Simulation summary

Cu3Ge2Y in Pmmn was studied in r2SCAN, where its net magnetic moment μ equals 0.0 Bohr magnetons per atom. AlCo5Si2 in Pbam was studied in r2SCAN, where its net magnetic moment μ equals 0.0 Bohr magnetons per atom. AlCuSn2 in Cmce was studied in r2SCAN, where its net magnetic moment μ equals 0.0 Bohr magnetons per atom. Within r²SCAN+rVV10, Bi2Se3 in P63/m is found to have a net magnetic moment μ of 0.0 Bohr magnetons per atom.